DFT results

| compound | theory | closest atomic contact across the interface [angstrom] | interfacial dipole [eV] |
|---|---|---|---|
| film of cubic Co2MnSi(110) on rhombohedral NaHF2(01-12) | r2SCAN+rVV10 | 2.11 | 0.86 |
| film of hexagonal WN(10-10) on trigonal Ac2O3(0001) | r2SCAN+rVV10 | 1.86 | 1.22 |
| film of orthorhombic CoGe2(201) on rhombohedral LaAlO3(10-14) | r2SCAN+rVV10 | 1.94 | 0.87 |
| film of monoclinic MoO2(10-1) on cubic RbAu(110) | r2SCAN+rVV10 | 2.76 | 1.94 |
| Fd-3m MgIn2S4(100) on Cmc21 SrBi2Ta2O9(100) | r2SCAN+rVV10 | 1.93 | 0.51 |
| Fm-3m La(111) on P63mc ZnS(10-10) [4H polytype] | r2SCAN+rVV10 | 2.93 | -0.72 |
| Pm-3m TmAu(100) on R-3m NiCl2(0001) | r2SCAN+rVV10 | 2.61 | -1.40 |
| Fm-3m PbS(100) on Fd-3m ZnGa2O4(100) | r2SCAN+rVV10 | 2.23 | -1.36 |
| film of rhombohedral Bi(01-12) on orthorhombic SnWO4(110) | r2SCAN+rVV10 | 3.17 | -0.88 |
| I4/mmm VNi3(112) on P63/mmc BN(0001) | r2SCAN+rVV10 | 2.08 | 1.73 |
| film of cubic TiIr3(100) on tetragonal SrTiN2(001) | r2SCAN+rVV10 | 2.07 | 3.77 |
| Im-3m K(100) on Fm-3m MgO(100) | r2SCAN+rVV10 | 3.11 | 0.38 |
| film of NaCl-type PaN(100) on t-HfO2(001) | r2SCAN+rVV10 | 2.28 | -0.69 |
| film of trigonal V6C5(0001) on cubic ZnTe(111)B | r2SCAN+rVV10 | 2.01 | 0.93 |
| Fd-3m TiW(100) [bcc (100)] on Pa-3 MgSe2(100) | r2SCAN+rVV10 | 2.51 | -1.59 |
| film of C11b TaNi2(110) on trigonal TiS2(0001) | r2SCAN+rVV10 | 2.28 | -1.02 |